DFT results

Formula	Space group	Case	Method	Remark	Result
MgSc2In	Pmmm	(110) surface, 10.3 Å film	r2SCAN	-	mean distance to the closest neighbouring atom 3.094 Å; slab thickness between the outermost nuclei 8.006 Å; shortest interatomic contact 3.058 Å
V2SnPt2Se10	Cm	sheet, 2 layers	r2SCAN+D3(BJ)	-	mean distance to the closest neighbouring atom 2.503 Å; thickness between the outermost atoms 8.980 Å; average spacing between adjacent layers 5.777 Å
Ag2HgSiSe4 (100) surface	I-42m	14.6-Å-thick slab	HSE06	-	mean distance to the closest neighbouring atom 2.395 Å; slab thickness between the outermost nuclei 14.91 Å; shortest interatomic contact 2.224 Å
FePt2Ni8	-	thin film exposing the (100) face, approximately 12 Å thick, indexed in the ordered unit cell, with Pd on the outermost Pt sites	PBEsol	-	mean distance to the closest neighbouring atom 2.423 Å; thickness between the outermost atoms 11.60 Å; dNN between a substituted site and the rest of the film 2.497 Å
Fe2PtAu (110) surface	P4/mmm	3.8-Å-thick slab	PBEsol	-	mean distance to the closest neighbouring atom 2.545 Å; slab thickness between the outermost nuclei 2.038 Å; shortest interatomic contact 2.497 Å
W5S7Se3	Cm	two-dimensional (2D) nanosheet, layer count 1	r2SCAN+D3(BJ)	-	mean distance to the closest neighbouring atom 2.427 Å; thickness between the outermost atoms 3.458 Å; lattice parameter a 3.210 Å; unit-cell edge length b 27.75 Å
U2Cu4As5 (101) surface	I4/mmm	7.8-Å-thick slab	PBEsol	-	mean distance to the closest neighbouring atom 2.569 Å; slab thickness between the outermost nuclei 7.142 Å; shortest interatomic contact 2.423 Å
RuPt2Au (11-20) surface	R-3m	8.3-Å-thick slab	r2SCAN	-	mean distance to the closest neighbouring atom 2.632 Å; slab thickness between the outermost nuclei 7.193 Å; shortest interatomic contact 2.466 Å
BaMg2PtAu	I4mm	(100) surface, 6.6 Å film	r2SCAN	-	mean distance to the closest neighbouring atom 2.805 Å; slab thickness between the outermost nuclei 4.405 Å; shortest interatomic contact 2.605 Å
Ba2Mg6Sn3	P-62m	(10-10) surface, 7.6 Å film	r2SCAN	-	mean distance to the closest neighbouring atom 3.018 Å; slab thickness between the outermost nuclei 5.701 Å; shortest interatomic contact 2.861 Å
W2MoGe2Si4 (110) surface	I4mm	4.6-Å-thick slab	r2SCAN	-	mean distance to the closest neighbouring atom 2.527 Å; slab thickness between the outermost nuclei 3.140 Å; shortest interatomic contact 2.475 Å
NbTe4 (100) surface	P4/mcc	13.0-Å-thick slab	r2SCAN	-	mean distance to the closest neighbouring atom 2.893 Å; slab thickness between the outermost nuclei 10.76 Å; shortest interatomic contact 2.862 Å
FeRh2Al8 (001) surface	Immm	10.7-Å-thick slab	r2SCAN	not the ground state	mean distance to the closest neighbouring atom 2.486 Å; slab thickness between the outermost nuclei 9.352 Å; shortest interatomic contact 2.402 Å
PdAu4In (100) surface	C2/m	17.4-Å-thick slab	r2SCAN	-	mean distance to the closest neighbouring atom 2.831 Å; slab thickness between the outermost nuclei 15.89 Å; shortest interatomic contact 2.782 Å
Hf3Rh2PdAl3	P-62m	(10-10) surface, 12.3 Å film	r2SCAN	-	mean distance to the closest neighbouring atom 2.621 Å; slab thickness between the outermost nuclei 10.73 Å; shortest interatomic contact 2.530 Å
K2UF6	P-62m	(10-10) surface, 5.7 Å film	PBEsol	-	mean distance to the closest neighbouring atom 2.343 Å; slab thickness between the outermost nuclei 3.617 Å; shortest interatomic contact 2.236 Å
MnFe4Ni5 (101) surface	P4/m	8.9-Å-thick slab	r2SCAN	-	mean distance to the closest neighbouring atom 2.405 Å; slab thickness between the outermost nuclei 8.063 Å; shortest interatomic contact 2.301 Å
Nb6C5N	P-31m	(10-10) surface, 4.6 Å film	r2SCAN	-	mean distance to the closest neighbouring atom 2.064 Å; slab thickness between the outermost nuclei 3.047 Å; shortest interatomic contact 2.024 Å
Sr4Ag (101) surface	I4/m	11.2-Å-thick slab	r2SCAN	-	mean distance to the closest neighbouring atom 3.221 Å; slab thickness between the outermost nuclei 10.59 Å; shortest interatomic contact 3.149 Å
Sc3Ga4Ge2 (10-10) surface	P-62m	17.8-Å-thick slab	r2SCAN	-	mean distance to the closest neighbouring atom 2.627 Å; slab thickness between the outermost nuclei 16.35 Å; shortest interatomic contact 2.564 Å
YCoAl2	Cmcm	(001) surface, 3.5 Å film	r2SCAN	-	mean distance to the closest neighbouring atom 2.449 Å; slab thickness between the outermost nuclei 2.507 Å; shortest interatomic contact 2.398 Å
MgHgI2 (11-20) surface	R-3m	6.1-Å-thick slab	r2SCAN	-	mean distance to the closest neighbouring atom 2.919 Å; slab thickness between the outermost nuclei 4.460 Å; shortest interatomic contact 2.686 Å
WRu3	I4/mmm	(100) surface, 3.8 Å film	r2SCAN	-	mean distance to the closest neighbouring atom 2.490 Å; slab thickness between the outermost nuclei 1.801 Å; shortest interatomic contact 2.467 Å
Y2Ga2Se (11-20) surface	R-3m	4.1-Å-thick slab	r2SCAN	-	mean distance to the closest neighbouring atom 2.688 Å; slab thickness between the outermost nuclei 2.313 Å; shortest interatomic contact 2.514 Å
Nb3WMo2 (100) surface	Cmmm	4.5-Å-thick slab	r2SCAN	-	mean distance to the closest neighbouring atom 2.636 Å; slab thickness between the outermost nuclei 2.822 Å; shortest interatomic contact 2.595 Å
Li2ZrO3 (100) surface	Cmmm	8.4-Å-thick slab	HSE06	-	mean distance to the closest neighbouring atom 1.957 Å; slab thickness between the outermost nuclei 6.567 Å; shortest interatomic contact 1.894 Å
BaSn3 (0001) surface	P63/mmc	8.1-Å-thick slab	r2SCAN	-	mean distance to the closest neighbouring atom 3.194 Å; slab thickness between the outermost nuclei 5.284 Å; shortest interatomic contact 3.020 Å
GaAlAsSb (100) surface	Pmm2	6.3-Å-thick slab	HSE06	-	mean distance to the closest neighbouring atom 2.526 Å; slab thickness between the outermost nuclei 4.878 Å; shortest interatomic contact 2.450 Å
Zr2NiCu (001) surface	P21/m	5.9-Å-thick slab	r2SCAN	-	mean distance to the closest neighbouring atom 2.601 Å; slab thickness between the outermost nuclei 4.836 Å; shortest interatomic contact 2.576 Å
TaTe5	Cmcm	two-dimensional (2D) nanosheet, 2-layer	r2SCAN+D3(BJ)	-	mean distance to the closest neighbouring atom 2.845 Å; thickness between the outermost atoms 11.93 Å; average spacing between adjacent layers 7.138 Å
ZrIrCu (100) surface	Cmcm	6.3-Å-thick slab	r2SCAN	-	mean distance to the closest neighbouring atom 2.598 Å; slab thickness between the outermost nuclei 4.107 Å; shortest interatomic contact 2.547 Å
Fe2Ir (010) surface	Cmcm	13.2-Å-thick slab	PBEsol	not the ground state; doubtful	mean distance to the closest neighbouring atom 2.485 Å; slab thickness between the outermost nuclei 11.59 Å; shortest interatomic contact 2.480 Å